Simulation summary

We ran r²SCAN+SOC on a rhombohedral La-Ag-Zn-Al compound La₄AgZn₂Al(101̄0) slab [R3̄m, #166] (6.1 Å thick film) and found that its E_vac − EF is 3.02 eV.
We ran r²SCAN+SOC on the (100) surface of MoPd2 [Cmcm] (12.3 Å film) and found that its E_vac − EF is 4.98 eV.